Within a learned potential, harmonic, on a structure that the potential relaxed and DFT didn't, HgTl2O (R3m) (element: Hg) is found to have a MLIP-predicted lowest ω_opt(Γ) (< 0 if imaginary) of 20 1/cm, a highest Γ-point phonon frequency without LO-TO splitting (machine-learning potential) of 306 1/cm, a phonon ω_min over cell-doubling q (ML potential, < 0 if imaginary) of 13 1/cm, a wavenumber of the largest imaginary mode from a machine-learned force field (written as negative, 0 if absent) of 0 1/cm, a maximum phonon frequency (machine-learning potential) of 392 1/cm and a first moment of the normalised phonon DOS from a machine-learned potential of 92 1/cm. Within a learned potential, harmonic, on a structure that the potential relaxed and DFT didn't, cubic potassium perchlorate is found to have a MLIP-predicted lowest ω_opt(Γ) (< 0 if imaginary) of -94 1/cm, a highest Γ-point phonon frequency without LO-TO splitting (machine-learning potential) of 1122 1/cm, a phonon ω_min over cell-doubling q (ML potential, < 0 if imaginary) of -94 1/cm, a wavenumber of the largest imaginary mode from a machine-learned force field (written as negative, 0 if absent) of -94 1/cm and a maximum phonon frequency (machine-learning potential) of 1186 1/cm. Si(NH2)2F2 (C2/m) was studied in a learned potential, harmonic, on a structure that the potential relaxed and DFT didn't, where its MLIP-predicted lowest ω_opt(Γ) (< 0 if imaginary) equals 143 1/cm, its highest Γ-point phonon frequency without LO-TO splitting (machine-learning potential) equals 3554 1/cm, its phonon ω_min over cell-doubling q (ML potential, < 0 if imaginary) equals 22 1/cm, its wavenumber of the largest imaginary mode from a machine-learned force field (written as negative, 0 if absent) equals 0 1/cm, its maximum phonon frequency (machine-learning potential) equals 3578 1/cm and its first moment of the normalised phonon DOS from a machine-learned potential equals 1093 1/cm. Within a learned potential, harmonic, on a structure that the potential relaxed and DFT didn't, AlSi3C3N (Pm) is found to have a MLIP-predicted lowest ω_opt(Γ) (< 0 if imaginary) of 256 1/cm, a highest Γ-point phonon frequency without LO-TO splitting (machine-learning potential) of 868 1/cm, a phonon ω_min over cell-doubling q (ML potential, < 0 if imaginary) of 175 1/cm, a wavenumber of the largest imaginary mode from a machine-learned force field (written as negative, 0 if absent) of 0 1/cm, a maximum phonon frequency (machine-learning potential) of 1018 1/cm and a first moment of the normalised phonon DOS from a machine-learned potential of 587 1/cm. Within a learned potential, harmonic, on a structure that the potential relaxed and DFT didn't, BaNi5Ge3 (Cmcm) is found to have a MLIP-predicted lowest ω_opt(Γ) (< 0 if imaginary) of 51 1/cm, a highest Γ-point phonon frequency without LO-TO splitting (machine-learning potential) of 299 1/cm, a phonon ω_min over cell-doubling q (ML potential, < 0 if imaginary) of 28 1/cm, a wavenumber of the largest imaginary mode from a machine-learned force field (written as negative, 0 if absent) of 0 1/cm, a maximum phonon frequency (machine-learning potential) of 319 1/cm and a first moment of the normalised phonon DOS from a machine-learned potential of 175 1/cm. ErCd4 (Imma) was studied in a learned potential, harmonic, on a structure that the potential relaxed and DFT didn't, where its MLIP-predicted lowest ω_opt(Γ) (< 0 if imaginary) equals 40 1/cm, its highest Γ-point phonon frequency without LO-TO splitting (machine-learning potential) equals 160 1/cm, its phonon ω_min over cell-doubling q (ML potential, < 0 if imaginary) equals -19 1/cm, its wavenumber of the largest imaginary mode from a machine-learned force field (written as negative, 0 if absent) equals -19 1/cm and its maximum phonon frequency (machine-learning potential) equals 161 1/cm. Within a learned potential, harmonic, on a structure that the potential relaxed and DFT didn't, lead(IV) sulfide (R-3m) is found to have a MLIP-predicted lowest ω_opt(Γ) (< 0 if imaginary) of 20 1/cm, a highest Γ-point phonon frequency without LO-TO splitting (machine-learning potential) of 295 1/cm, a phonon ω_min over cell-doubling q (ML potential, < 0 if imaginary) of 12 1/cm, a wavenumber of the largest imaginary mode from a machine-learned force field (written as negative, 0 if absent) of 0 1/cm, a maximum phonon frequency (machine-learning potential) of 297 1/cm and a first moment of the normalised phonon DOS from a machine-learned potential of 174 1/cm. Ba4SI3 (R-3m) was studied in a learned potential, harmonic, on a structure that the potential relaxed and DFT didn't, where its MLIP-predicted lowest ω_opt(Γ) (< 0 if imaginary) equals 39 1/cm, its highest Γ-point phonon frequency without LO-TO splitting (machine-learning potential) equals 216 1/cm, its phonon ω_min over cell-doubling q (ML potential, < 0 if imaginary) equals 20 1/cm, its wavenumber of the largest imaginary mode from a machine-learned force field (written as negative, 0 if absent) equals 0 1/cm, its maximum phonon frequency (machine-learning potential) equals 221 1/cm and its first moment of the normalised phonon DOS from a machine-learned potential equals 93 1/cm. Within a learned potential, harmonic, on a structure that the potential relaxed and DFT didn't, Sr2GdCu2TaO8 (I4/mcm) is found to have a MLIP-predicted lowest ω_opt(Γ) (< 0 if imaginary) of 55 1/cm, a highest Γ-point phonon frequency without LO-TO splitting (machine-learning potential) of 903 1/cm, a phonon ω_min over cell-doubling q (ML potential, < 0 if imaginary) of 34 1/cm, a wavenumber of the largest imaginary mode from a machine-learned force field (written as negative, 0 if absent) of 0 1/cm, a maximum phonon frequency (machine-learning potential) of 908 1/cm and a first moment of the normalised phonon DOS from a machine-learned potential of 304 1/cm. Within a learned potential, harmonic, on a structure that the potential relaxed and DFT didn't, Y4CN (C2/m) is found to have a MLIP-predicted lowest ω_opt(Γ) (< 0 if imaginary) of 123 1/cm, a highest Γ-point phonon frequency without LO-TO splitting (machine-learning potential) of 488 1/cm, a phonon ω_min over cell-doubling q (ML potential, < 0 if imaginary) of 43 1/cm, a wavenumber of the largest imaginary mode from a machine-learned force field (written as negative, 0 if absent) of 0 1/cm, a maximum phonon frequency (machine-learning potential) of 505 1/cm and a first moment of the normalised phonon DOS from a machine-learned potential of 234 1/cm. Ti3SiO (Cmcm) (element: Si) was studied in a learned potential, harmonic, on a structure that the potential relaxed and DFT didn't, where its MLIP-predicted lowest ω_opt(Γ) (< 0 if imaginary) equals 177 1/cm, its highest Γ-point phonon frequency without LO-TO splitting (machine-learning potential) equals 541 1/cm, its phonon ω_min over cell-doubling q (ML potential, < 0 if imaginary) equals 103 1/cm, its wavenumber of the largest imaginary mode from a machine-learned force field (written as negative, 0 if absent) equals 0 1/cm, its maximum phonon frequency (machine-learning potential) equals 543 1/cm and its first moment of the normalised phonon DOS from a machine-learned potential equals 311 1/cm.